free-standing (001) slab of polar orthorhombic (Pca21) Hf0.5Zr0.5O2 with 6 cation layers, polar axis c, Hf and Zr in alternate planes, with 1 × (3 O replaced by 2 N) on each face per 26 Å² cell, faces named by its polarization as cut / r2SCAN+rVV10 (remark: not checked against measurements; the film left that phase as it relaxed, and what it became depends on the search) / excess stress per face along the cell's 5.04 Å edge (positive if tensile) -4.40 N/m / excess stress per face perpendicular to the cell's 5.04 Å edge (positive if tensile) 0.61 N/m / magnitude of the shear excess stress per face along the cell's 5.04 Å edge 0.93 N/m